Computed values

With r2SCAN+rVV10, we obtain for one HCl molecule in amorphous SiO2 (at one cell's bottleneck, in a ring of 7 Si and 7 O atoms, centred 2.1 Å from the nearest atom of the undisturbed glass, closest contact H to O 2.06 Å, at the transition state) (remark: a learned potential made the glass) an atoms-in-molecules (AIM) net molecular charge of 0.02 e, a length of the intramolecular bond (r_intra) of 1.289 Å, a maximum atomic displacement of the glass of 0.75 Å and a ΔE_strain of the amorphous host of 0.70 eV. With r2SCAN+rVV10, we obtain for one NH3 molecule in amorphous SiBCN network in which 8% of the atoms are hydrogen (simulation cell Si28B24N54C8H10) (at one cell's bottleneck, in a ring of 6 Si, 3 B, 2 C and 7 N atoms, centred 1.44 Å from the nearest atom of the undisturbed glass, closest contact N to H 1.99 Å, at the transition state) (remark: the glass is a bond-switching model; for the intact gas, which may also react with the glass) an atoms-in-molecules (AIM) net molecular charge of 0.01 e, a maximum bond length in the molecule of 1.023 Å, a maximum atomic displacement of the glass of 0.75 Å and a ΔE_strain of the amorphous host of 0.53 eV.